At the HSE level, a Zr atom (bonded to 7 O at 1.97 to 2.55 Å; 2.8 Å from the defect's centre; 2.9 Å into the amorphous ZrO2 from the interface) at interstitial H (charge +1; 4.6 Å into the amorphous ZrO2 from the interface) in a stack of ZrO2 on SiO2 (both amorphous) (remark: one small model of the interface) shows a net charge on Zr from ground-state IAO population analysis of 1.57 e.